Calculated properties

crystal  space group  system  experiment  theory  result
Pb2TlKCl6  R3  -  -  PBEsol  lowest zone-center optical phonon frequency (negative if imaginary) 38.96 1/cm; mean high-frequency relative permittivity 3.895; mean long-wavelength refractive index 1.974; Δn (n_e − n_o) -0.024
Pb4SSe2Te  P4/mmm  +0.5% biaxial strain in the (001) plane  -  LDA  lowest zone-center optical phonon frequency (negative if imaginary) -54.63 1/cm
InCsTe2  I-4m2  -  -  HSE06  lowest zone-center optical phonon frequency (negative if imaginary) 45.35 1/cm
MoP  Cmcm  -  -  r²SCAN  lowest zone-center optical phonon frequency (negative if imaginary) -46.40 1/cm
GaNaSTe  P-3m1  same cell size and shape as InGaSTe  -  r²SCAN+D3(BJ)  lowest zone-center optical phonon frequency (negative if imaginary) -51.16 1/cm
Be2KBO3F2  R32  biaxially strained by -2.25% in the (10-10) plane, cell otherwise fixed  unstrained Be2KBO3F2 (R32): refractive index 1.478 (single crystal, at 632.8 nm, in the basal plane)  PBEsol  lowest zone-center optical phonon frequency (negative if imaginary) 65.21 1/cm; mean high-frequency relative permittivity 2.255; mean long-wavelength refractive index 1.502
AuNi4Ti  F-43m  -  -  r²SCAN  lowest zone-center optical phonon frequency (negative if imaginary) 114.8 1/cm
NaLi3Sr2S4  Cm  -  -  PBEsol  lowest zone-center optical phonon frequency (negative if imaginary) 93.85 1/cm; mean high-frequency relative permittivity 4.300; mean long-wavelength refractive index 2.074
KBeP  P-6m2  -  -  PET-MAD-S 1.6 (machine-learned potential)  lowest zone-center optical phonon frequency (negative if imaginary) 135.3 1/cm
Ba2IrO4  I4/mmm  -0.5% uniaxial strain along [110]  -  PBEsol  lowest zone-center optical phonon frequency (negative if imaginary) 93.86 1/cm
Z-phase CrTaN  P4/nmm  biaxially strained by +1% in the (100) plane, cell otherwise fixed  -  PBEsol  lowest zone-center optical phonon frequency (negative if imaginary) 105.5 1/cm
Sr2PI  P-3m1  -  -  PET-OMat-S (machine-learned potential)  lowest zone-center optical phonon frequency (negative if imaginary) 28.90 1/cm; orientation-averaged phonon thermal conductivity at 300 K 1.007 W/m-K; κ_lat ⊥ c at 300 K 1.188 W/m-K; lattice thermal conductivity κ_L along c at 300 K 0.644 W/m-K; direction-averaged lattice contribution to the thermal conductivity at 300 K with every element isotopically pure 1.007 W/m-K
ZrTeSe4  C2/m  -  -  r²SCAN+D3(BJ)  lowest zone-center optical phonon frequency (negative if imaginary) 42.22 1/cm
V3NbY4Si4  I-42m  same cell size and shape as Sc4NbV3Si4  -  SevenNet-l3i5 (machine-learned potential)  lowest zone-center optical phonon frequency (negative if imaginary) 95.42 1/cm
VCsS2  C2/c  same cell size and shape as CsVSe2  -  PBEsol  lowest zone-center optical phonon frequency (negative if imaginary) 30.51 1/cm
CuNi2PdSc4  R-3m  -  -  HSE06  lowest zone-center optical phonon frequency (negative if imaginary) 67.49 1/cm